{"compound": "Si₂Ge₅C", "space_group": "P3m1", "system": "neutral germanium monovacancy (site 2 of 5), supercell size: 32 atoms", "method": "PBEsol", "average outward movement of the atoms coordinating the defect site [Å]": -0.454, "maximum displacement of a host atom from its unrelaxed position [Å]": 0.486}
{"compound": "Hf₅ZrN₆", "space_group": "P3̄m1", "system": "neutral hafnium monovacancy (site 2 of 3), supercell size: 36 atoms", "method": "PBE", "average outward movement of the atoms coordinating the defect site [Å]": 0.078, "maximum displacement of a host atom from its unrelaxed position [Å]": 0.080}
{"compound": "MgZnO2", "space_group": "P3m1", "system": "neutral Zn vacancy, 36-atom cell", "method": "PBEsol", "average outward movement of the atoms coordinating the defect site [Å]": 0.238, "maximum displacement of a host atom from its unrelaxed position [Å]": 0.320}
{"compound": "TaNb₂Ru₉", "space_group": "P4/mmm", "system": "neutral antisite tantalum on the niobium sublattice, supercell size: 24 atoms", "method": "PBE", "average outward movement of the atoms coordinating the defect site [Å]": 0.000, "maximum displacement of a host atom from its unrelaxed position [Å]": 0.005}
{"compound": "Hf3ZrS6Se2", "space_group": "Cm", "system": "neutral S-on-Se antisite (site 2 of 2), 24-atom cell", "method": "PBE+D3(BJ)", "average outward movement of the atoms coordinating the defect site [Å]": -0.026, "maximum displacement of a host atom from its unrelaxed position [Å]": 0.031}
{"compound": "antifluorite sodium sulfide", "system": "neutral sulfur monovacancy, supercell size: 48 atoms", "method": "PBEsol", "average outward movement of the atoms coordinating the defect site [Å]": 0.042, "maximum displacement of a host atom from its unrelaxed position [Å]": 0.042}
{"compound": "ordered W₀.₂₅Mo₀.₇₅N", "space_group": "P6̄m2", "system": "neutral antisite molybdenum on the tungsten sublattice, supercell size: 32 atoms", "method": "PBE", "average outward movement of the atoms coordinating the defect site [Å]": 0.016, "maximum displacement of a host atom from its unrelaxed position [Å]": 0.016}
{"compound": "zinc metasilicate", "space_group": "R32", "system": "neutral antisite silicon on the zinc sublattice, supercell size: 40 atoms", "method": "PBEsol", "average outward movement of the atoms coordinating the defect site [Å]": -0.211, "maximum displacement of a host atom from its unrelaxed position [Å]": 0.420}
{"compound": "Ru₃Al", "space_group": "Fm3̄m", "system": "neutral ruthenium monovacancy (next to 8 Ru), supercell size: 32 atoms", "method": "LDA", "average outward movement of the atoms coordinating the defect site [Å]": 0.004, "maximum displacement of a host atom from its unrelaxed position [Å]": 0.048}
{"compound": "Ti₂CN", "space_group": "P4/mmm", "system": "neutral antisite nitrogen on the carbon sublattice, supercell size: 32 atoms", "method": "PBE", "average outward movement of the atoms coordinating the defect site [Å]": 0.015, "maximum displacement of a host atom from its unrelaxed position [Å]": 0.033}
{"compound": "NbW₃S₇Se", "space_group": "P3m1", "system": "neutral sulfur monovacancy (site 7 of 7), supercell size: 36 atoms", "method": "r2SCAN+D3(BJ)", "average outward movement of the atoms coordinating the defect site [Å]": 0.162, "maximum displacement of a host atom from its unrelaxed position [Å]": 0.356}
{"compound": "ordered Si₀.₁₂₅Ge₀.₈₇₅", "space_group": "R3m", "system": "neutral germanium monovacancy (site 1 of 3), +1.6% biaxial strain in the (111) plane, 32-atom supercell", "method": "PBEsol", "average outward movement of the atoms coordinating the defect site [Å]": -0.197, "maximum displacement of a host atom from its unrelaxed position [Å]": 0.370}
{"compound": "GaAlB4N6", "space_group": "P3m1", "system": "neutral N vacancy (site 3 of 6), 48-atom cell", "method": "PBE", "average outward movement of the atoms coordinating the defect site [Å]": 0.318, "maximum displacement of a host atom from its unrelaxed position [Å]": 0.323}
{"compound": "ordered Sn₀.₅Ge₀.₅O₂", "space_group": "Pmn2₁", "system": "neutral oxygen monovacancy (next to 3 Ge), supercell size: 24 atoms", "method": "PBE", "average outward movement of the atoms coordinating the defect site [Å]": 0.013, "maximum displacement of a host atom from its unrelaxed position [Å]": 0.136}
{"compound": "Ni₂CuAl₃", "space_group": "Cmmm", "system": "neutral copper monovacancy, supercell size: 24 atoms", "method": "PBEsol", "average outward movement of the atoms coordinating the defect site [Å]": -0.030, "maximum displacement of a host atom from its unrelaxed position [Å]": 0.111}
{"compound": "HfW₂NbO₈", "space_group": "P2/m", "system": "neutral tungsten monovacancy, supercell size: 24 atoms", "method": "PBEsol", "average outward movement of the atoms coordinating the defect site [Å]": 0.121, "maximum displacement of a host atom from its unrelaxed position [Å]": 0.300}
{"compound": "Nb₂CN", "space_group": "Pmm2", "system": "neutral nitrogen monovacancy, supercell size: 32 atoms", "method": "PBEsol", "average outward movement of the atoms coordinating the defect site [Å]": 0.033, "maximum displacement of a host atom from its unrelaxed position [Å]": 0.036}
{"compound": "Au₅Sb", "space_group": "R32", "system": "neutral antimony monovacancy, supercell size: 24 atoms", "method": "PBEsol", "average outward movement of the atoms coordinating the defect site [Å]": -0.091, "maximum displacement of a host atom from its unrelaxed position [Å]": 0.124}
{"compound": "ordered Sc₀.₆In₀.₄N", "space_group": "R3̄m", "system": "neutral antisite scandium on the indium sublattice, supercell size: 30 atoms", "method": "PBEsol", "average outward movement of the atoms coordinating the defect site [Å]": -0.050, "maximum displacement of a host atom from its unrelaxed position [Å]": 0.054}
{"compound": "ordered Ga₀.₂₅Al₀.₇₅N", "space_group": "P4̄3m", "system": "neutral aluminum monovacancy, supercell size: 32 atoms", "method": "PBEsol", "average outward movement of the atoms coordinating the defect site [Å]": 0.211, "maximum displacement of a host atom from its unrelaxed position [Å]": 0.211}
{"compound": "Janus PtSSe", "space_group": "P3m1", "system": "neutral Pt vacancy, 27-atom cell", "method": "PBE+D3(BJ)", "average outward movement of the atoms coordinating the defect site [Å]": 0.131, "maximum displacement of a host atom from its unrelaxed position [Å]": 0.470}
{"compound": "monoclinic zirconia", "space_group": "P2₁/c", "system": "neutral oxygen monovacancy (4-fold site), supercell size: 24 atoms", "method": "PBE", "average outward movement of the atoms coordinating the defect site [Å]": 0.004, "maximum displacement of a host atom from its unrelaxed position [Å]": 0.074}
{"compound": "ZrGe₂Si₃N₈", "space_group": "Pm", "system": "neutral nitrogen monovacancy (site 7 of 8), supercell size: 42 atoms", "method": "PBEsol", "average outward movement of the atoms coordinating the defect site [Å]": -0.107, "maximum displacement of a host atom from its unrelaxed position [Å]": 0.446}
{"compound": "Pb2AlTaO6", "space_group": "P4/mmm", "system": "neutral O vacancy (next to 2 Al), 30-atom cell", "method": "PBE", "average outward movement of the atoms coordinating the defect site [Å]": 0.244, "maximum displacement of a host atom from its unrelaxed position [Å]": 0.250}